Calculated properties

compound	space group	system	theory	V/N [Å³/atom]
FeSi-type RuGe	-	+3% (001) biaxial strain	PBEsol	14.5
monoclinic Co3Ni4Cu	P2/m	-	SevenNet-0 (machine-learned potential)	11.0